Benchmark for K2Zn(NH2)4 (P-1)

Density: calculated: r²SCAN+rVV10 2.14 g/cm³; r2SCAN 2.05 g/cm³ | experiment: 1.98 g/cm³ (single crystal, measured density)